| crystal | symmetry | system | theory | remark | ΔEB(Ga 2p) relative to the perfect crystal (initial state, mean of 4 atoms 2.3 Å from the defect centre) [eV] | ΔEB(Ga 2p) relative to the perfect crystal (initial state, mean of 2 atoms 2.4 Å from the defect centre) [eV] |
|---|---|---|---|---|---|---|
| beta-Ga2O3 | C2/m | C on O's site next to C on O's site, charge -2, on the O site with 3 Ga at 1.84 to 1.94 Å | DFT (r2SCAN) | such values missed their lab check, which had only other elements | -1.25 | -0.92 |